Calculated properties

zinc-blende GaAs [F-43m], Si on Ga's site next to interstitial H, charge 0, atom: As with 3 Ga at 2.46 Å and 1 Si at 2.80 Å, 2.8 Å from the defect
functional: HSE06 ΔSCF on r2SCAN geometries
remark: such values missed their lab check; one k-point can split like atoms by about 0.3 eV
As 3d binding energy shift with respect to the pristine bulk: -0.30 eV